First-principles data

Cs3RbF4 [No. 65] | r2SCAN+D3(BJ) (remark: doubtful) | hole mass (harmonic mean over directions): 2.131 m_e
Bi5SbSeTe8, free-standing 2D crystal, +2% biaxial strain in its plane | revPBE+D3(BJ) | electron affinity: 4.76 eV